Relaxed structures from a DFT study of Ca at the coincidence interface of Cu(111) with Ru(0001)

They can include metastable forms and reference structures, such as a clean host or a free molecule. Learned potentials proposed many of the starting structures, and made any amorphous part.

A periodic cell (CaCu90Ru48), relaxed in r2SCAN with the first 25 atoms held:
139
Lattice="8.8487 2.1895 0 -6.3205 6.5684 0 0 0 23.3596" pbc="T T T"
Ru 1.865 1.82 19.224
Ru -0.64 2.51 19.224
Ru 6.286 2.876 19.211
Ru 3.736 3.631 19.201
Ru 1.248 4.398 19.211
Ru -1.245 5.075 19.206
Ru 5.706 5.415 19.201
Ru -3.764 5.81 19.211
Ru 3.176 6.228 19.201
Ru -6.305 6.564 19.224
Ru 0.625 6.946 19.206
Ru -1.931 7.631 19.206
Cu 0.414 1.442 21.442
Cu 3.009 1.428 21.478
Cu 5.542 1.465 21.459
Cu 1.751 3.516 21.503
Cu -0.872 3.696 21.478
Cu 6.797 3.752 21.503
Cu 0.398 5.747 21.459
Cu -4.779 5.815 21.503
Cu -2.171 5.871 21.459
Cu 1.633 7.959 21.478
Cu 4.341 3.645 21.597
Cu -3.459 3.742 21.597
Cu 2.886 5.696 21.597
Cu 1.686 0.739 0.164
Cu -2.118 2.928 0.214
Cu 0.395 2.898 0.167
Cu 2.966 2.9 0.206
Cu 5.531 2.898 0.217
Cu 8.021 2.893 0.165
Cu -3.393 5.146 0.222
Cu -0.876 5.105 0.186
Cu 1.643 5.054 0.225
Cu -2.088 7.304 0.183
Cu 0.423 7.256 0.181
Cu 2.931 7.268 0.21
Cu 4.207 5.097 0.264
Cu -0.847 2.172 2.241
Cu 1.679 2.184 2.236
Cu 4.235 2.189 2.243
Cu 6.763 2.167 2.244
Cu -5.886 6.561 2.233
Cu -3.362 6.58 2.246
Cu -0.84 6.557 2.248
Cu -2.117 4.375 2.265
Cu 0.397 4.358 2.258
Cu 2.938 4.352 2.264
Cu 5.476 4.371 2.266
Cu 1.684 6.544 2.253
Cu 4.214 6.565 2.272
Cu 0.427 1.454 4.291
Cu 2.981 1.474 4.27
Cu 5.5 1.454 4.302
Cu -3.371 3.648 4.331
Cu -0.848 3.634 4.323
Cu 1.673 3.631 4.316
Cu 4.217 3.643 4.319
Cu 6.731 3.651 4.282
Cu -4.618 5.84 4.294
Cu -2.101 5.835 4.314
Cu 0.423 5.826 4.311
Cu 2.951 5.801 4.285
Cu 1.703 8.017 4.286
Cu 1.756 0.764 6.291
Cu 7.975 2.94 6.298
Cu 2.976 7.236 6.285
Cu -2.071 7.309 6.348
Cu -2.115 2.915 6.383
Cu 0.416 2.887 6.402
Cu 2.951 2.933 6.369
Cu 5.477 2.918 6.364
Cu -3.372 5.119 6.393
Cu -0.834 5.1 6.363
Cu 1.686 5.081 6.36
Cu 4.223 5.094 6.386
Cu 0.467 7.311 6.363
Cu 4.154 2.22 8.418
Cu 6.635 2.178 8.447
Cu -2.077 4.376 8.434
Cu 0.419 4.375 8.443
Cu 1.693 6.474 8.395
Cu -3.205 6.575 8.434
Cu -0.775 6.57 8.384
Cu -0.902 2.261 8.489
Cu 1.715 2.326 8.48
Cu 5.484 4.329 8.467
Cu 2.983 4.426 8.474
Ca -5.849 6.548 8.546
Cu 4.343 6.464 8.484
Cu 5.297 1.475 10.45
Cu -1.946 5.755 10.444
Cu 0.506 5.967 10.444
Cu 2.849 1.375 10.497
Cu -0.69 3.69 10.546
Cu 6.698 3.685 10.547
Cu -3.271 3.59 10.589
Cu 1.74 3.734 10.573
Cu 4.144 3.66 10.572
Cu 2.987 5.983 10.57
Cu 0.4 1.535 10.697
Cu -4.4 5.733 10.675
Cu 1.478 8.147 10.668
Ru 1.465 0.373 12.828
Ru 3.399 2.189 12.822
Ru 0.832 2.896 12.85
Ru 7.812 3.241 12.831
Ru -1.713 3.623 12.836
Ru 5.294 4 12.83
Ru 2.74 4.696 12.829
Ru 0.185 5.409 12.836
Ru -2.348 6.211 12.841
Ru -0.383 7.997 12.849
Ru 4.611 6.537 12.861
Ru 2.122 7.232 12.855
Ru 1.898 1.807 14.948
Ru 6.316 2.896 14.946
Ru 1.264 4.356 14.947
Ru -1.278 5.085 14.923
Ru -3.799 5.814 14.949
Ru 0.633 6.902 14.932
Ru -1.899 7.647 14.924
Ru -0.64 2.53 14.954
Ru 3.79 3.631 14.961
Ru 5.678 5.444 14.966
Ru 3.164 6.172 14.982
Ru 2.528 8.73 14.954
Ru 3.365 2.166 17.102
Ru 0.835 2.902 17.102
Ru 7.787 3.257 17.102
Ru -1.687 3.627 17.103
Ru 5.258 3.983 17.12
Ru 2.728 4.728 17.12
Ru 0.2 5.457 17.081
Ru -2.314 6.184 17.082
Ru 4.641 6.548 17.123
Ru -4.843 6.913 17.105
Ru 2.1 7.28 17.105
Ru -0.429 7.999 17.081

A periodic cell (CaCu90Ru48), relaxed in r2SCAN with the first 25 atoms held:
139
Lattice="8.8487 2.1895 0 -6.3205 6.5684 0 0 0 23.3596" pbc="T T T"
Ru 1.865 1.82 19.224
Ru -0.64 2.51 19.224
Ru 6.286 2.876 19.211
Ru 3.736 3.631 19.201
Ru 1.248 4.398 19.211
Ru -1.245 5.075 19.206
Ru 5.706 5.415 19.201
Ru -3.764 5.81 19.211
Ru 3.176 6.228 19.201
Ru -6.305 6.564 19.224
Ru 0.625 6.946 19.206
Ru -1.931 7.631 19.206
Cu 0.414 1.442 21.442
Cu 3.009 1.428 21.478
Cu 5.542 1.465 21.459
Cu 1.751 3.516 21.503
Cu -0.872 3.696 21.478
Cu 6.797 3.752 21.503
Cu 0.398 5.747 21.459
Cu -4.779 5.815 21.503
Cu -2.171 5.871 21.459
Cu 1.633 7.959 21.478
Cu 4.341 3.645 21.597
Cu -3.459 3.742 21.597
Cu 2.886 5.696 21.597
Cu 1.689 0.741 0.163
Cu -2.114 2.931 0.206
Cu 0.4 2.901 0.164
Cu 2.971 2.904 0.207
Cu 5.532 2.898 0.22
Cu 8.023 2.894 0.163
Cu -3.39 5.149 0.22
Cu -0.872 5.108 0.181
Cu 1.649 5.056 0.222
Cu -2.085 7.307 0.181
Cu 0.427 7.258 0.181
Cu 2.933 7.27 0.207
Cu 4.214 5.098 0.265
Cu -0.838 2.174 2.231
Cu 1.688 2.191 2.231
Cu 6.77 2.168 2.244
Cu 0.406 4.363 2.246
Cu -5.88 6.563 2.231
Cu -3.359 6.586 2.244
Cu -0.834 6.562 2.244
Cu 4.235 2.189 2.251
Cu -2.11 4.381 2.253
Cu 2.951 4.365 2.265
Cu 5.496 4.37 2.263
Cu 1.693 6.548 2.254
Cu 4.219 6.571 2.265
Cu 0.441 1.459 4.28
Cu 2.97 1.47 4.289
Cu 5.504 1.457 4.299
Cu -0.837 3.642 4.294
Cu 1.695 3.648 4.298
Cu 6.765 3.64 4.296
Cu -3.365 3.654 4.305
Cu 4.244 3.655 4.301
Cu -4.612 5.844 4.296
Cu -2.092 5.842 4.302
Cu 0.435 5.831 4.303
Cu 2.966 5.824 4.305
Cu 1.715 8.019 4.291
Cu 1.721 0.742 6.33
Cu -2.114 2.926 6.326
Cu 0.439 2.924 6.333
Cu 8.041 2.916 6.331
Cu 2.998 2.95 6.319
Cu -0.824 5.102 6.35
Cu -2.081 7.31 6.345
Cu 0.463 7.301 6.345
Cu 2.991 7.27 6.325
Cu 5.515 2.922 6.363
Cu -3.347 5.116 6.368
Cu 1.706 5.105 6.37
Cu 4.239 5.111 6.386
Cu -0.872 2.224 8.327
Cu 1.776 2.242 8.319
Cu -5.848 6.507 8.323
Cu -0.8 6.578 8.349
Cu 4.235 2.216 8.393
Cu 6.799 2.219 8.414
Cu -2.079 4.364 8.411
Cu 0.461 4.367 8.428
Cu -3.354 6.576 8.414
Cu 1.747 6.582 8.407
Cu 2.983 4.414 8.461
Cu 5.486 4.374 8.459
Cu 4.271 6.559 8.463
Cu 5.457 1.465 10.384
Cu -1.983 5.812 10.396
Cu 0.491 5.938 10.411
Cu 3.089 1.352 10.484
Ca 0.469 1.471 10.511
Cu -0.747 3.798 10.521
Cu 1.593 8.032 10.503
Cu -3.255 3.577 10.574
Cu 4.131 3.635 10.567
Cu 6.607 3.615 10.561
Cu 1.752 3.842 10.566
Cu -4.433 5.726 10.57
Cu 3.033 5.959 10.582
Ru 3.363 2.19 12.822
Ru -1.707 3.601 12.826
Ru 5.284 3.992 12.835
Ru 2.737 4.701 12.837
Ru 0.192 5.411 12.825
Ru -2.349 6.196 12.826
Ru 4.617 6.549 12.837
Ru 2.122 7.256 12.826
Ru -0.396 8.003 12.826
Ru 0.828 2.922 12.88
Ru 7.78 3.228 12.871
Ru -4.825 6.902 12.882
Ru -1.277 5.081 14.915
Ru 0.63 6.905 14.916
Ru -1.902 7.645 14.909
Ru 1.894 1.806 14.962
Ru -0.645 2.528 14.962
Ru 6.311 2.895 14.955
Ru 3.786 3.632 14.962
Ru 1.262 4.358 14.959
Ru 5.676 5.445 14.964
Ru -3.798 5.809 14.961
Ru 3.16 6.176 14.968
Ru 2.525 8.726 14.965
Ru 3.366 2.165 17.103
Ru 0.833 2.902 17.11
Ru 7.786 3.257 17.11
Ru -1.689 3.629 17.104
Ru 5.256 3.983 17.119
Ru 2.729 4.731 17.118
Ru 0.197 5.461 17.076
Ru -2.312 6.184 17.079
Ru 4.639 6.546 17.12
Ru -4.846 6.913 17.112
Ru 2.096 7.278 17.105
Ru -0.433 7.996 17.078

A periodic cell (CaCu90Ru48), relaxed in r2SCAN with the first 25 atoms held:
139
Lattice="8.8487 2.1895 0 -6.3205 6.5684 0 0 0 23.3596" pbc="T T T"
Ru 1.865 1.82 19.224
Ru -0.64 2.51 19.224
Ru 6.286 2.876 19.211
Ru 3.736 3.631 19.201
Ru 1.248 4.398 19.211
Ru -1.245 5.075 19.206
Ru 5.706 5.415 19.201
Ru -3.764 5.81 19.211
Ru 3.176 6.228 19.201
Ru -6.305 6.564 19.224
Ru 0.625 6.946 19.206
Ru -1.931 7.631 19.206
Cu 0.414 1.442 21.442
Cu 3.009 1.428 21.478
Cu 5.542 1.465 21.459
Cu 1.751 3.516 21.503
Cu -0.872 3.696 21.478
Cu 6.797 3.752 21.503
Cu 0.398 5.747 21.459
Cu -4.779 5.815 21.503
Cu -2.171 5.871 21.459
Cu 1.633 7.959 21.478
Cu 4.341 3.645 21.597
Cu -3.459 3.742 21.597
Cu 2.886 5.696 21.597
Cu 1.688 0.742 0.159
Cu -2.121 2.925 0.213
Cu 0.391 2.899 0.16
Cu 2.967 2.906 0.213
Cu 5.528 2.897 0.224
Cu 8.021 2.887 0.16
Cu -3.394 5.147 0.224
Cu -0.878 5.103 0.179
Cu 1.645 5.053 0.224
Cu -2.089 7.307 0.179
Cu 0.425 7.255 0.18
Cu 2.934 7.266 0.213
Cu 4.209 5.096 0.276
Cu -0.85 2.153 2.228
Cu 1.668 2.196 2.228
Cu 6.766 2.16 2.244
Cu 0.395 4.357 2.245
Cu -5.873 6.563 2.227
Cu -3.366 6.585 2.244
Cu -0.841 6.556 2.232
Cu 4.224 2.19 2.253
Cu -2.122 4.369 2.253
Cu 2.941 4.366 2.288
Cu 5.483 4.36 2.287
Cu 1.693 6.543 2.253
Cu 4.217 6.565 2.287
Cu 0.428 1.45 4.301
Cu 2.923 1.488 4.264
Cu 5.487 1.452 4.281
Cu -3.364 3.633 4.339
Cu -0.853 3.592 4.267
Cu 4.214 3.642 4.34
Cu 6.746 3.614 4.322
Cu 1.67 3.654 4.322
Cu -4.605 5.84 4.32
Cu -2.103 5.829 4.281
Cu 0.429 5.826 4.282
Cu 2.96 5.832 4.341
Cu 1.742 8.029 4.264
Cu -0.832 5.017 6.255
Cu -2.168 7.334 6.252
Cu 0.51 7.335 6.252
Cu 1.688 0.738 6.371
Cu -2.106 2.864 6.384
Cu 0.425 2.897 6.374
Cu 2.923 2.947 6.382
Cu 5.473 2.878 6.398
Cu 8.037 2.915 6.374
Cu -3.321 5.103 6.395
Cu 1.675 5.134 6.399
Cu 4.225 5.101 6.404
Cu 3.01 7.306 6.384
Cu 4.105 2.279 8.448
Cu 6.791 2.312 8.442
Cu 0.528 4.286 8.443
Cu -3.478 6.526 8.435
Ca -0.824 6.568 8.423
Cu 1.691 2.15 8.48
Cu -0.793 2.196 8.483
Cu -2.11 4.223 8.45
Cu 5.446 4.333 8.479
Cu 2.95 4.435 8.479
Cu 4.289 6.542 8.478
Cu -5.908 6.588 8.481
Cu 1.844 6.623 8.455
Cu 2.927 1.3 10.518
Cu 5.353 1.599 10.54
Cu -0.675 3.693 10.53
Cu -2.121 5.654 10.542
Cu 1.592 8.141 10.529
Cu 0.436 1.455 10.598
Cu -3.327 3.576 10.581
Cu 1.764 3.638 10.558
Cu 4.141 3.663 10.58
Cu 6.726 3.717 10.558
Cu -4.651 5.774 10.554
Cu 0.619 5.906 10.554
Cu 3.017 5.897 10.586
Ru 1.473 0.364 12.817
Ru 3.398 2.189 12.827
Ru 0.82 2.88 12.817
Ru 7.818 3.242 12.816
Ru -1.721 3.631 12.827
Ru 5.296 3.996 12.832
Ru 2.732 4.69 12.832
Ru 4.61 6.56 12.833
Ru 2.111 7.233 12.828
Ru 0.172 5.401 12.879
Ru -2.342 6.226 12.883
Ru -0.37 7.989 12.878
Ru 1.895 1.807 14.944
Ru -0.643 2.529 14.944
Ru 6.32 2.9 14.943
Ru 1.264 4.35 14.947
Ru -1.282 5.078 14.945
Ru -3.804 5.815 14.948
Ru 0.64 6.901 14.946
Ru -1.898 7.654 14.944
Ru 2.528 8.729 14.946
Ru 3.789 3.634 14.962
Ru 5.676 5.447 14.962
Ru 3.162 6.175 14.965
Ru 3.363 2.168 17.102
Ru 0.833 2.901 17.101
Ru 7.789 3.257 17.101
Ru -1.689 3.624 17.102
Ru 5.257 3.984 17.12
Ru 2.729 4.731 17.119
Ru 0.201 5.456 17.085
Ru -2.316 6.185 17.086
Ru 4.639 6.547 17.12
Ru -4.845 6.915 17.103
Ru 2.103 7.28 17.103
Ru -0.428 8.001 17.086

A slab (CaCu91Ru48), relaxed in r2SCAN with the first 25 atoms held:
140
Lattice="8.8487 2.1895 0 -6.3205 6.5684 0 0 0 34.05" pbc="T T F"
Ru 1.866 1.82 12.896
Ru -0.639 2.51 12.896
Ru 6.286 2.876 12.884
Ru 3.737 3.631 12.874
Ru 1.248 4.398 12.884
Ru -1.245 5.075 12.879
Ru 5.706 5.415 12.874
Ru -3.764 5.81 12.884
Ru 3.176 6.228 12.874
Ru -6.305 6.564 12.896
Ru 0.625 6.947 12.879
Ru -1.93 7.631 12.879
Cu 0.414 1.442 15.114
Cu 5.542 1.466 15.132
Cu 0.399 5.747 15.132
Cu -2.17 5.871 15.132
Cu 3.009 1.429 15.15
Cu 1.751 3.516 15.176
Cu -0.872 3.696 15.15
Cu 6.798 3.752 15.176
Cu -4.779 5.815 15.176
Cu 1.633 7.959 15.15
Cu 4.342 3.646 15.269
Cu -3.458 3.742 15.269
Cu 2.887 5.697 15.269
Ca 1.24 4.358 4.115
Ru 3.353 2.178 6.495
Ru 0.819 2.865 6.505
Ru 7.79 3.262 6.499
Ru -1.691 3.629 6.495
Ru 5.254 4 6.502
Ru 2.763 4.735 6.509
Ru 0.173 5.483 6.503
Ru -2.326 6.189 6.497
Ru 4.627 6.545 6.503
Ru -4.86 6.919 6.499
Ru 2.097 7.274 6.493
Ru -0.435 8.007 6.497
Ru 1.888 1.805 8.622
Ru -0.647 2.534 8.623
Ru 6.309 2.903 8.601
Ru 3.783 3.629 8.615
Ru 1.254 4.362 8.609
Ru -1.278 5.086 8.609
Ru 5.675 5.452 8.602
Ru -3.803 5.819 8.601
Ru 3.153 6.191 8.613
Ru 0.626 6.921 8.607
Ru -1.907 7.645 8.595
Ru 2.52 8.743 8.608
Ru 0.201 5.463 10.75
Ru 3.361 2.17 10.771
Ru 0.833 2.907 10.776
Ru 7.783 3.26 10.78
Ru -1.692 3.63 10.771
Ru 5.258 3.99 10.787
Ru 2.728 4.734 10.783
Ru -2.321 6.187 10.751
Ru 4.639 6.551 10.786
Ru -4.848 6.913 10.778
Ru 2.1 7.284 10.77
Ru -0.434 8.007 10.752
Cu 1.681 0.729 17.213
Cu 0.393 2.89 17.213
Cu 8.016 2.883 17.212
Cu -0.877 5.096 17.229
Cu 0.42 7.249 17.229
Cu -2.094 7.296 17.229
Cu -2.122 2.917 17.258
Cu 2.962 2.894 17.258
Cu 5.521 2.888 17.27
Cu 1.644 5.048 17.27
Cu -3.395 5.136 17.271
Cu 4.206 5.087 17.314
Cu 2.93 7.26 17.258
Cu -0.855 2.154 19.299
Cu 1.67 2.171 19.299
Cu 4.213 2.168 19.316
Cu 6.75 2.151 19.31
Cu 0.392 4.344 19.309
Cu 2.933 4.35 19.332
Cu 5.475 4.348 19.333
Cu -2.125 4.358 19.316
Cu -5.899 6.544 19.299
Cu -0.852 6.542 19.304
Cu 1.676 6.532 19.315
Cu -3.378 6.564 19.31
Cu 4.205 6.55 19.333
Cu 0.409 1.427 21.369
Cu 2.936 1.434 21.375
Cu 5.468 1.427 21.375
Cu -3.383 3.617 21.387
Cu -0.86 3.613 21.375
Cu 1.667 3.617 21.379
Cu 4.201 3.617 21.386
Cu 6.733 3.612 21.379
Cu -4.644 5.812 21.379
Cu -2.12 5.81 21.375
Cu 0.406 5.805 21.375
Cu 2.937 5.807 21.387
Cu 1.679 7.994 21.375
Cu 1.67 0.699 23.44
Cu -2.122 2.884 23.444
Cu 0.404 2.885 23.44
Cu 2.932 2.887 23.444
Cu 5.463 2.885 23.443
Cu 7.992 2.885 23.44
Cu -3.386 5.077 23.444
Cu -0.859 5.075 23.439
Cu 1.668 5.075 23.443
Cu 4.198 5.076 23.448
Cu -2.122 7.266 23.439
Cu 0.407 7.265 23.439
Cu 2.935 7.266 23.444
Cu -0.861 2.148 25.499
Cu 1.667 2.149 25.499
Cu 4.195 2.149 25.499
Cu 6.724 2.148 25.498
Cu -2.125 4.338 25.5
Cu 0.402 4.338 25.498
Cu 2.93 4.338 25.502
Cu 5.46 4.337 25.502
Cu -5.917 6.528 25.499
Cu -3.389 6.529 25.498
Cu -0.861 6.528 25.497
Cu 1.667 6.528 25.499
Cu 4.196 6.528 25.502
Cu 0.403 1.416 27.542
Cu 2.931 1.416 27.541
Cu 5.46 1.416 27.54
Cu -3.389 3.605 27.543
Cu -0.861 3.605 27.542
Cu 1.667 3.605 27.542
Cu 4.195 3.605 27.542
Cu 6.724 3.605 27.542
Cu -4.653 5.795 27.542
Cu -2.125 5.795 27.54
Cu 0.403 5.795 27.54
Cu 2.931 5.795 27.543
Cu 1.667 7.984 27.541

A slab (CaCu91Ru48), relaxed in r2SCAN with the first 25 atoms held:
140
Lattice="8.8487 2.1895 0 -6.3205 6.5684 0 0 0 34.05" pbc="T T F"
Ru 1.866 1.82 12.896
Ru -0.639 2.51 12.896
Ru 6.286 2.876 12.884
Ru 3.737 3.631 12.874
Ru 1.248 4.398 12.884
Ru -1.245 5.075 12.879
Ru 5.706 5.415 12.874
Ru -3.764 5.81 12.884
Ru 3.176 6.228 12.874
Ru -6.305 6.564 12.896
Ru 0.625 6.947 12.879
Ru -1.93 7.631 12.879
Cu 0.414 1.442 15.114
Cu 5.542 1.466 15.132
Cu 0.399 5.747 15.132
Cu -2.17 5.871 15.132
Cu 3.009 1.429 15.15
Cu 1.751 3.516 15.176
Cu -0.872 3.696 15.15
Cu 6.798 3.752 15.176
Cu -4.779 5.815 15.176
Cu 1.633 7.959 15.15
Cu 4.342 3.646 15.269
Cu -3.458 3.742 15.269
Cu 2.887 5.697 15.269
Ca -3.82 5.822 4.114
Ru 1.439 0.376 6.506
Ru 3.355 2.167 6.494
Ru 0.825 2.897 6.499
Ru 7.789 3.266 6.499
Ru -1.702 3.632 6.493
Ru 5.25 3.996 6.503
Ru 2.733 4.724 6.502
Ru 0.199 5.458 6.497
Ru -2.292 6.193 6.502
Ru 4.616 6.513 6.509
Ru 2.104 7.282 6.495
Ru -0.431 8.005 6.497
Ru 1.886 1.811 8.623
Ru -0.641 2.533 8.608
Ru 6.309 2.902 8.601
Ru 3.781 3.635 8.601
Ru 1.256 4.361 8.6
Ru -1.271 5.084 8.606
Ru 5.681 5.449 8.615
Ru -3.802 5.819 8.61
Ru 3.148 6.186 8.615
Ru 0.622 6.916 8.595
Ru -1.908 7.651 8.608
Ru 2.517 8.738 8.622
Ru -2.318 6.185 10.749
Ru 3.362 2.171 10.771
Ru 0.831 2.909 10.779
Ru 7.782 3.263 10.779
Ru -1.69 3.63 10.77
Ru 5.254 3.987 10.787
Ru 2.727 4.731 10.786
Ru 0.204 5.462 10.751
Ru 4.637 6.55 10.783
Ru -4.848 6.915 10.777
Ru 2.099 7.283 10.771
Ru -0.429 8.006 10.752
Cu 1.682 0.729 17.213
Cu 0.393 2.89 17.213
Cu 8.016 2.883 17.213
Cu -0.877 5.096 17.23
Cu 0.42 7.249 17.229
Cu -2.093 7.296 17.229
Cu -2.122 2.917 17.258
Cu 2.962 2.894 17.258
Cu 5.521 2.888 17.27
Cu 1.644 5.048 17.27
Cu -3.395 5.136 17.271
Cu 4.206 5.087 17.314
Cu 2.93 7.26 17.258
Cu -0.855 2.155 19.299
Cu 1.67 2.171 19.299
Cu 4.213 2.169 19.316
Cu 6.75 2.15 19.31
Cu 0.392 4.344 19.309
Cu 2.933 4.35 19.332
Cu 5.475 4.348 19.333
Cu -2.125 4.358 19.316
Cu -5.899 6.544 19.299
Cu -0.852 6.543 19.304
Cu 1.676 6.532 19.315
Cu -3.377 6.564 19.31
Cu 4.205 6.551 19.333
Cu 0.409 1.427 21.369
Cu 2.936 1.435 21.375
Cu 5.468 1.427 21.375
Cu -3.383 3.617 21.387
Cu -0.86 3.613 21.375
Cu 1.667 3.617 21.378
Cu 4.201 3.618 21.387
Cu 6.733 3.612 21.379
Cu -4.644 5.812 21.38
Cu -2.12 5.81 21.375
Cu 0.407 5.805 21.375
Cu 2.937 5.807 21.387
Cu 1.68 7.994 21.375
Cu 1.67 0.699 23.44
Cu -2.122 2.884 23.444
Cu 0.404 2.885 23.44
Cu 2.933 2.887 23.444
Cu 5.463 2.886 23.443
Cu 7.992 2.885 23.44
Cu -3.386 5.077 23.444
Cu -0.859 5.075 23.439
Cu 1.668 5.076 23.443
Cu 4.198 5.076 23.448
Cu -2.122 7.267 23.439
Cu 0.407 7.265 23.439
Cu 2.936 7.266 23.444
Cu -0.861 2.148 25.499
Cu 1.667 2.149 25.499
Cu 4.195 2.149 25.499
Cu 6.724 2.148 25.498
Cu -2.125 4.338 25.5
Cu 0.402 4.338 25.498
Cu 2.931 4.338 25.502
Cu 5.46 4.338 25.502
Cu -5.917 6.528 25.499
Cu -3.389 6.529 25.498
Cu -0.861 6.528 25.497
Cu 1.668 6.528 25.499
Cu 4.196 6.528 25.502
Cu 0.403 1.416 27.542
Cu 2.931 1.416 27.541
Cu 5.46 1.416 27.54
Cu -3.389 3.605 27.543
Cu -0.861 3.605 27.541
Cu 1.667 3.606 27.542
Cu 4.195 3.605 27.543
Cu 6.724 3.605 27.542
Cu -4.653 5.795 27.542
Cu -2.125 5.795 27.54
Cu 0.403 5.795 27.54
Cu 2.931 5.795 27.543
Cu 1.667 7.984 27.541

A slab (CaCu90Ru48), relaxed in r2SCAN with the first 25 atoms held:
139
Lattice="8.8487 2.1895 0 -6.3205 6.5684 0 0 0 34.05" pbc="T T F"
Ru 1.866 1.82 12.896
Ru -0.639 2.51 12.896
Ru 6.286 2.876 12.884
Ru 3.737 3.631 12.874
Ru 1.248 4.398 12.884
Ru -1.245 5.075 12.879
Ru 5.706 5.415 12.874
Ru -3.764 5.81 12.884
Ru 3.176 6.228 12.874
Ru -6.305 6.564 12.896
Ru 0.625 6.947 12.879
Ru -1.93 7.631 12.879
Cu 0.414 1.442 15.114
Cu 5.542 1.466 15.132
Cu 0.399 5.747 15.132
Cu -2.17 5.871 15.132
Cu 3.009 1.429 15.15
Cu 1.751 3.516 15.176
Cu -0.872 3.696 15.15
Cu 6.798 3.752 15.176
Cu -4.779 5.815 15.176
Cu 1.633 7.959 15.15
Cu 4.342 3.646 15.269
Cu -3.458 3.742 15.269
Cu 2.887 5.697 15.269
Ru 3.356 2.174 6.508
Ru 0.828 2.9 6.508
Ru 7.785 3.263 6.508
Ru -1.699 3.627 6.508
Ru 5.254 3.995 6.511
Ru 2.727 4.726 6.511
Ru 0.198 5.454 6.504
Ru -2.33 6.185 6.505
Ru 4.624 6.549 6.511
Ru -4.856 6.918 6.508
Ru 2.098 7.28 6.508
Ru -0.433 8.009 6.505
Ru 1.885 1.807 8.612
Ru -0.643 2.535 8.613
Ru 6.309 2.902 8.607
Ru 3.78 3.632 8.605
Ru 1.255 4.361 8.606
Ru -1.275 5.088 8.6
Ru 5.677 5.453 8.605
Ru -3.803 5.819 8.606
Ru 3.152 6.186 8.604
Ru 0.624 6.916 8.599
Ru -1.909 7.646 8.6
Ru 2.519 8.74 8.613
Ru 3.361 2.171 10.775
Ru 0.833 2.907 10.78
Ru 7.785 3.262 10.781
Ru -1.691 3.63 10.775
Ru 5.255 3.99 10.788
Ru 2.728 4.734 10.787
Ru 0.201 5.462 10.753
Ru -2.319 6.185 10.753
Ru 4.636 6.55 10.787
Ru -4.848 6.915 10.78
Ru 2.1 7.283 10.775
Ru -0.432 8.005 10.754
Cu 1.682 0.728 17.214
Cu 0.393 2.889 17.213
Cu 8.015 2.883 17.212
Cu -0.878 5.095 17.23
Cu 0.419 7.249 17.23
Cu -2.094 7.295 17.23
Cu -2.121 2.917 17.259
Cu 2.962 2.894 17.256
Cu 5.521 2.888 17.27
Cu 1.644 5.047 17.269
Cu -3.395 5.136 17.272
Cu 4.206 5.087 17.313
Cu 2.929 7.26 17.257
Cu 6.749 2.15 19.309
Cu -0.854 2.154 19.299
Cu 1.671 2.169 19.297
Cu 4.213 2.167 19.315
Cu 0.392 4.344 19.309
Cu 2.933 4.349 19.33
Cu 5.475 4.349 19.331
Cu -2.125 4.359 19.319
Cu -5.899 6.542 19.299
Cu -0.854 6.54 19.307
Cu 1.674 6.53 19.313
Cu 4.205 6.549 19.332
Cu -3.376 6.562 19.313
Cu 0.412 1.424 21.365
Cu 2.937 1.431 21.378
Cu 5.466 1.425 21.376
Cu -3.383 3.618 21.39
Cu -0.86 3.613 21.376
Cu 1.667 3.614 21.375
Cu 4.201 3.617 21.383
Cu 6.732 3.613 21.375
Cu -4.643 5.809 21.381
Cu -2.121 5.808 21.388
Cu 0.404 5.802 21.377
Cu 2.936 5.805 21.383
Cu 1.676 7.99 21.371
Cu 1.675 0.693 23.442
Cu -2.122 2.889 23.446
Cu 0.404 2.882 23.432
Cu 2.933 2.886 23.44
Cu 5.463 2.883 23.435
Cu 7.992 2.883 23.424
Cu 1.668 5.071 23.439
Cu 4.196 5.074 23.444
Cu 0.401 7.259 23.44
Cu 2.934 7.264 23.436
Cu -3.383 5.076 23.46
Cu -0.862 5.074 23.455
Cu -2.123 7.261 23.455
Cu -0.863 2.14 25.484
Cu 1.659 2.149 25.485
Cu 4.195 2.144 25.493
Cu 6.73 2.147 25.483
Cu 0.399 4.336 25.492
Cu 2.93 4.335 25.506
Cu 5.461 4.327 25.487
Cu -2.126 4.354 25.544
Cu -5.922 6.53 25.484
Cu -3.374 6.517 25.542
Cu -0.877 6.516 25.539
Cu 1.673 6.53 25.484
Cu 4.197 6.526 25.496
Cu 0.412 1.393 27.546
Cu 2.907 1.455 27.517
Cu 5.474 1.46 27.516
Cu -3.416 3.561 27.519
Cu -0.828 3.565 27.517
Cu 6.734 3.621 27.547
Cu -4.703 5.781 27.518
Cu 0.449 5.79 27.515
Cu 1.644 7.981 27.546
Cu 1.658 3.616 27.555
Cu 4.186 3.588 27.556
Cu 2.946 5.792 27.557
Ca -2.126 5.79 28.836
